Formula; System; Theory; Result
rutile (TiO2); Al_Ti defect; DD-RSH-CAM; "zero phonon line (electron capture at charge 0) 3.07 eV; relaxation energy (electron capture at charge 0) 1.57 eV; mean phonon energy (electron capture at charge 0) 60 meV; lower bound on the Huang Rhys factor (electron capture at charge 0) 26.1; classical barrier to nonradiative capture (electron capture at charge 0) 0.36 eV; emission peak if radiative (electron capture at charge 0) 1.50 eV"
(110)-oriented Cu3Au-type Pt3Zn surface; top layer PtZn, then 2 Pt; DFT-r2SCAN; work function 5.00 eV